Simulation summary

rutile SnO₂, Co on the Sn site, charge state 0, 1 unpaired electron, isotropic average; r²SCAN + T-matrix and Boltzmann transport (remark: this method missed its lab check; leaves out scattering by the defect's spin or reorientation); defect concentration giving Δκ_L/κ_L,0 = −10% at 300 K: 5.2e+19 cm^-3; defect concentration giving Δκ_L/κ_L,0 = −50% at 300 K: 8.7e+20 cm^-3
wurtzite GaN [P63mc], W on Ga's site, charge +1, 2 unpaired electrons, no free-carrier scattering, averaged over directions; r²SCAN + T-matrix and Boltzmann transport (remark: this method missed its lab check on dopants that give free carriers; the defect's scattering is probably a little low; leaves out scattering by the defect's spin or reorientation); defect concentration giving Δκ_L/κ_L,0 = −10% at 300 K: 3.1e+18 cm^-3; defect concentration giving Δκ_L/κ_L,0 = −50% at 300 K: 5.6e+19 cm^-3